Simulation summary

Task: estimate the transition-state theory on HSE06-D3(BJ)//r2SCAN+rVV10 result for the reaction C4H10O3P* + H* → C4H10 + HO3P* at a full inhibitor layer of butylphosphonic acid (bound by BuPO3H2 + OH* → PC4H10O3* + H2O; 3.3 per nm²) on amorphous HfO2 with 6.7 OH/nm² (A = 1.19 nm² per cell) (remark: r2SCAN+rVV10 missed its lab check on layers' densities and losses; one patch of a glass that a learned potential made; other bonds change too; the loss may only thin the layer; with estimated vibrations).
Answer: log10(r_net / s⁻¹) per site at 150 °C, competing reactions neglected -29.4, log10(r_net / s⁻¹) per site at 250 °C, competing reactions neglected -21.2, log10(r_net / s⁻¹) per site at 350 °C, competing reactions neglected -15.5 and log10(r_net / s⁻¹) per site at 450 °C, competing reactions neglected -11.5